Calculated properties

A Si atom (in C6H15O3Si; bonded to 3 O, and to O of the surface) of reacted Si(OEt)4 (split into C6H15O3Si (on O and Zn) and C2H5O (on Zn)) on bare amorphous InGaZnO4 (coverage 0.86 per nm²) was studied in PBEsol ΔSCF on r2SCAN+rVV10 geometries (remark: not checked against measurements; one small patch, and a learned potential made the glass; other products may be lower), where its core-level Si 2p3/2 binding-energy shift (relative to Si bonded to 4 O in gaseous Si(OEt)4) equals 0.63 eV.
Within HSE06 ΔSCF on r2SCAN+rVV10 geometries, a Hf atom (in a molecule with no bond to the surface; bonded to O and 11 C) of intact adsorbed Hf(MeCp)2Me(OMe) on α-cristobalite SiO₂(101) surface with 4.9 single silanol groups per nm² (0.61 nm⁻² coverage) (remark: not checked against measurements; less sure for a transition metal in a compound) is found to have a core-level Hf 4f7/2 binding-energy shift (relative to Hf bonded to O and 11 C in gaseous Hf(MeCp)2Me(OMe)) of 0.34 eV.